Calculated properties

A neutral missing Ti atom in Zr3Ti3NiSb2 (space group P31m) (27-atom simulation cell, with respect to the elemental phases) was studied in r2SCAN+rVV10, where its defect formation enthalpy ΔHf equals 2.67 eV.
Neutral antisite Pd on the Ag sublattice (site 3 of 3) in Pd3Ag5 (space group Cmmm) (supercell of 32 atoms) was studied in DFT-PBEsol, where its DOS within ~0.4 eV of EF equals 0.496 states/eV per atom.
Ba5Zn4Ga (space group P4/mmm) was studied in PET-MAD-S 1.6 (machine-learned potential), where its heat of formation equals -0.24 eV/atom.
A 2D sheet of CaO4Cl2 was studied in hybrid DFT (HSE06), where its theoretical maximum gap around the Fermi energy equals 4.775 eV and its theoretical energy separation between the highest filled and lowest empty states equals 4.775 eV.
Within DFT (r2SCAN), HfMnAu4 (space group P4/mmm) is found to have a net magnetization of 0.69 μ_B/atom.
Ba5SrTi4O14 (space group Amm2) was studied in DFT-PBEsol, where its E_mix (ref. Sr3Ti2O7 and Ba3Ti2O7, both I4/mmm) equals 5.291 meV/atom.
Within DFT-PBEsol, NaCoNi2O6 (space group C2/m) is found to have a heat of formation of -1.13 eV/atom.
The (010) surface of MnFe3Co2 (space group Cmmm) (11.9 Å film) was studied in DFT-PBEsol, where its net magnetization equals 2.12 μ_B/atom.
Within r2SCAN+D3(BJ), a 2D sheet of LaAt3 (space group Cmcm) (layer number N = 1) (remark: doubtful) is found to have an electron effective mass m* of 1.59 m_0.
Sc9Hf6As2N10 (space group Cm) (far pair) was studied in BEEF-vdW, where its DOS within ~0.4 eV of EF equals 0.338 states/eV per atom.
Within MVS, LiVSi2O6 (space group C2/c) is found to have a DOS within ~0.4 eV of EF of 0.340 states/eV per atom, a degree of spin polarisation around EF of 100 % and a maximum local spin moment of 1.806 μB.
Within SevenNet-0 (machine-learned potential), Sr4Mg3Al (space group P4/mmm) is found to have a Voigt–Reuss–Hill shear modulus of 8.27 GPa, a VRH Young's modulus of 21.87 GPa, a C11 of 25.99 GPa, a C12 of 18.04 GPa, a C13 of 18.00 GPa and a C33 of 24.31 GPa.
Within r2SCAN+rVV10, Si substituting for Ga (site 3 of 3) in Ga3B2P5 (space group R3m) (1 in 9) is found to have a theoretical maximum gap around the Fermi energy of 0.597 eV and a theoretical energy separation between the highest filled and lowest empty states of 0.000 eV.
Within hybrid DFT (HSE06), Mo substituting for Ti (8-fold site) in Ti5CuSb3 (space group P63/mcm) (1 in 20) is found to have a DOS within ~0.4 eV of EF of 0.457 states/eV per atom.
Rb2VCl3F(100) surface (space group Immm) (thickness t = 8.4 Å) was studied in AM05 (remark: not the ground state), where its theoretical band gap equals 0.00 eV.
zinc orthosilicate-V was studied in vdW-DF-cx (remark: doubtful: it includes the strain energy of another functional's geometry), where its heat of formation equals -2.08 eV/atom. As measured, Zn2SiO4 (R-3) has a formation enthalpy of -391.3 kcal/mol (298 K).